We ran DFT (r2SCAN) on the Mössbauer hyperfine parameters of 151Eu in Eu2PtSi3 (space group P6/mmm, No. 191) and found that its site-averaged isomer shift δ_IS (rel. to EuF3) is -7.8 mm/s. We ran DFT (r2SCAN) on the Mössbauer hyperfine parameters of 151Eu in Eu2VO4(SO4) (space group I-4m2, No. 119) and found that its site-averaged isomer shift δ_IS (rel. to EuF3) is -6.5 mm/s.